Simulation summary

Q: What does r²SCAN give for crystalline Mo3HfN4 on amorphous Al2O3 with 7 O/nm² between them (remark: a learned potential made the glass)?
A: The vacuum work function of the electrode cleaved from the insulator is 4.836 eV.

Q: What does r²SCAN+rVV10 with HSE06 band edges give for Cm AlGa3N4(010) [wurtzite (11-20)] on Pa-3 FeS2(100)?
A: The hole barrier from AlGa₃N₄ into FeS₂ is -0.27 eV and the electron barrier from FeS₂ into AlGa₃N₄ is 1.23 eV.

Q: What does r²SCAN+rVV10 give for SrPd₅(101̄0) on a CaZrO₃(010) substrate?
A: The closest atomic contact across the interface is 2.42 Å and the interface dipole (ID) is -0.09 eV.

Task: estimate the r²SCAN+rVV10 with HSE06 band edges result for F-43m GaAs(111)B on R-3m SrUO4(01-12).
Answer: hole barrier from GaAs into SrUO₄ 2.79 eV and electron barrier from SrUO₄ into GaAs 0.73 eV

Q: What does r²SCAN with HSE06 band edges give for TiCu2Al on In2AsP(001) (remark: this method failed its lab check)?
A: The electron Schottky barrier is -0.18 eV and the hole Schottky barrier is 0.93 eV.

Q: What does r²SCAN+rVV10 with HSE06 band edges give for the SrNb₄O₆(001)/CaS(100) interface (remark: this method failed a lab check: a barrier's change between two metals on one substrate)?
A: The electron Schottky barrier is 0.93 eV and the hole Schottky barrier is 2.46 eV.

Q: What does HSE06 give for substitutional Pt on the Ti site at the C54-TiSi₂(311)/Si(111) interface (sheet concentration of 1.3×10¹⁴ atoms/cm²) (remark: another sort of site lies lower; an idealized interface; the same calculation in r2SCAN failed its lab check)?
A: The Φ_Bn is 0.45 eV and the φ_B,p is 0.70 eV.

Task: estimate the r²SCAN result for the Y₃Hf/a-Al₂O₃ interface (remark: a learned potential made the glass; this method failed a lab check: effective work function on HfO₂).
Answer: effective workfunction Φ_eff 3.376 eV

Q: What does r²SCAN+rVV10 give for a Ni(001)/Al₂O₃(0001) (corundum structure) stack (remark: this method failed a lab check: a work of adhesion's change between two substrates)?
A: The work of separation W_sep is 1.73 J/m2, the min(W_sep, 2γ_metal) is 1.73 J/m2 and the wetting angle is 114 °.
In experiments on Ni on Al2O3, the work of adhesion is 0.645 J/m² (solid metal).

Q: What does r²SCAN+rVV10 give for P42/n Nb3Si(100) on Fm-3m SnTe(100) (remark: this method failed a lab check: work of separation)?
A: The work of separation W_sep is 2.25 J/m2.

Task: estimate the r²SCAN result for Ti5Ge3 on c-BN(001).
Answer: interfacial energy γ 2.84 J/m2

Q: What does r²SCAN give for substitutional B at the Ag(111)/Si(111) interface, on the Si site (sheet concentration of 0.65×10¹⁴ atoms/cm²) (remark: a nearly equal site gives another shift; an idealized interface; this method failed its lab check)?
A: The segregation energy from bulk Si is -0.12 eV and the ΔΦ_Bn (doped − undoped) is -0.02 eV.

Q: What does r²SCAN+rVV10 give for cubic CdSe(110) on a KI(110) substrate?
A: The work of separation W_sep is 0.25 J/m2, the closest atomic contact across the interface is 2.93 Å and the interface dipole (ID) is 0.75 eV.

Q: What does r²SCAN+rVV10 give for rhombohedral LaAlO₃(101̄4) (distorted by relaxation) on a RuO₂(100) substrate (remark: this method missed its lab check)?
A: The zero-frequency relative permittivity of the film in the normal direction is 25.1.

Task: estimate the r²SCAN result for the W₃La/a-ZrO₂ interface (remark: a learned potential made the glass).
Answer: vacuum work function of the electrode cleaved from the insulator 2.719 eV and work per unit area to separate the interface without relaxation 2.718 J/m2

Task: estimate the HSE06 + SOC result for the HgCdS (Hg content 6.25%)/CdMgSe (Cd content 68.75%) interface (substrate: Hg₀.₀₆₂₅Cd₀.₉₃₇₅S(001)).
Answer: electron barrier from Hg₀.₀₆₂₅Cd₀.₉₃₇₅S into Cd₀.₆₈₇₅Mg₀.₃₁₂₅Se 0.324 eV, hole barrier from Hg₀.₀₆₂₅Cd₀.₉₃₇₅S into Cd₀.₆₈₇₅Mg₀.₃₁₂₅Se -0.386 eV, theoretical band gap of Hg₀.₀₆₂₅Cd₀.₉₃₇₅S 1.976 eV and theoretical band gap of Cd₀.₆₈₇₅Mg₀.₃₁₂₅Se 1.914 eV